crystal & symmetry & system & method & remark & result \\
\hline
V3Cr5 & P4/mmm & - & DFT-PBEsol & - & energy of formation -0.09 eV/atom \\
orthorhombic Pd$_{2}$Se$_{3}$ & #63 & ultrathin sheet, 2-layer slab & DFT (LDA) & - & electron affinity 4.69 eV \\
hexagonal Sn$_{3}$Hf$_{5}$ & #193 & B$_\text{i}^{0}$, supercell of 32 atoms, under hafnium-rich conditions & DFT-r2SCAN & - & defect formation energy -2.25 eV \\
trigonal Fe$_{2}$Si & #164 & - & DFT-HSE06 & - & density of states within about 0.4 eV of the Fermi level 0.361 states/eV per atom; spin polarisation near the Fermi level -28.87 %; largest spin moment on one atom 2.966 μB \\
rhombohedral Cr$_{3}$C$_{2}$ & #167 & W$_\text{Cr}$, on 1 of 24 sublattice sites & mBEEF & - & density of states within about 0.4 eV of the Fermi level 0.985 states/eV per atom \\
(11-20)-oriented hexagonal InNb$_{4}$C$_{2}$Se surface & #187 & 6.5 Å slab & HSEsol & doubtful: it includes the strain energy of another functional's geometry & surface energy 2.32 J/m2 \\
Cd4FeOSe4 & I-4 & (100) surface, 13.6 Å film & PBEsol+DMFT & - & largest lasting moment of a d shell in the paramagnet 3.408 μB; largest instantaneous moment of a d shell 3.468 μB \\
(0 0 1)-oriented orthorhombic Sc$_{3}$GeTe$_{2}$ surface & #70 & 6.0 Å slab & DFT-r2SCAN & - & surface energy 1.42 J/m2 \\